First-principles data

## tetragonal intermetallic RhIrGa₂ (#123)
r2SCAN meta-GGA results
Rh 4d PDOS at EF (states/eV/Rh atom): 0.73
Ir 5d PDOS at EF (states/eV/Ir atom): 0.45
Ga 4s PDOS at EF (states/eV/Ga atom): 0.073
Ga 4p PDOS at EF (states/eV/Ga atom): 0.14